Computed values

With r2SCAN with HSE06 band edges, we obtain for a N substitutional on O in cubic HfV₂O₇ (space group Pa3̄) (site 4b at 0.5 0.5 0.5) a zero-phonon line for electron capture in charge state 0 of 2.28 eV, a structural relaxation energy after a defect of charge 0 captures an electron of 0.99 eV, an average phonon energy for electron capture in charge state 0 of 85 meV, a Huang–Rhys factor (lower bound) for electron capture in the 0 charge state of 11.7, a classical barrier for electron capture by multiphonon emission at a center of charge 0 of 0.42 eV and an E_em (radiative e⁻ capture, initial charge 0) of 1.29 eV.
With r2SCAN, we obtain for a neutral Bi-site vacancy in Bi₂Ga₄O₉ (space group Pbam) (Bi-rich) an unrelaxed E_form of 8.84 eV and a net moment change of 1 μB.